## tetragonal spinel zinc manganite
HSE06 hybrid DFT results
computed bandgap energy: 3.1 eV
experiment: band gap = 1.7 eV (spinel, p-type)

## SrGdAu2Ge2 (space group P-3m1)
r2SCAN meta-GGA results
net spin moment: 0.0 μB per atom

## rhombohedral iron(III) sulfate
r2SCAN+U results
shear modulus: 36 GPa
Young's modulus: 87 GPa

## lithium copper selenide (Li₅CuSe₃) (space group I4̄m2)
r2SCANh results
E_f: -1.2 eV atom⁻¹

## rubidium lithium oxide (RbLiO) (space group Pnma)
r2SCAN meta-GGA results
E_f: -1.5 eV atom⁻¹

## hafnium tantalum aluminum carbide (HfTaAl₃C₄) (space group P6̄m2)
GGA-PBE results
net spin moment: 0.0 μB per atom

## lead manganese oxide (PbMn₂O₄) (space group Ama2)
r2SCAN+U+rVV10 results
largest atomic magnetic moment: 3.26 μ_B
saturation magnetic polarisation Js: 0.00 T
magnetic energy difference ΔE = E_other − EFM (lowest-energy other order): -18 meV per magnetic atom

## scandium hafnium silicide (Sc₃Hf₂Si₃) (space group Cmcm)
r2SCAN meta-GGA results
net spin moment: 0.0 μB per atom

## lanthanum yttrium boride (LaYB₄) (space group P6/mmm)
r2SCAN meta-GGA results
E_f: -0.4 eV atom⁻¹

## barium silver silicide (BaAg₂Si₂) (space group I4/mmm), NSP calculation
r2SCAN meta-GGA results
crystallographic density Dx: 6.24 g/cc
cohesive energy of the solid: 3.69 eV atom⁻¹
electronic DOS g(EF): 0.354 per eV per atom

## intermetallic Ac₂CuGa (space group Fm3̄m)
GGA-PBEsol results
net spin moment: 0.0 μB per atom

## potassium copper sulfide (KCu₄S₄) (space group I4/mmm)
r2SCAN meta-GGA results
mean atomic volume: 19 Å3/atom